{"formula": "gaseous Cr(CO)4(SMe2)⁻", "case": "doublet, anion of: tetracarbonyl(dimethyl sulfide)chromium", "xc": "ωB97X-D3(BJ)", "highest spin population of a single coordinated CO from Hirshfeld analysis": 0.23, "Hirshfeld spin population on the dimethyl sulfide ligand": 0.07}